Simulation summary

(130) Ga₂CuBa₃ surface in C2/c, monoclinic by PBEsol -> surface energy per unit area 0.54 J m-2
(100) orthorhombic yttrium nickelate perovskite surface by r²SCAN -> surface energy per unit area 1.51 J m-2
(101̄2) Ni₃₁Si₁₂ surface in P321, trigonal, ISPIN = 1 by r²SCAN -> surface energy per unit area 2.25 J m-2
(101̄4) TaSc₁₆Bi₁₅S₄₈ surface in R3, rhombohedral by r²SCAN -> surface energy per unit area 0.59 J m-2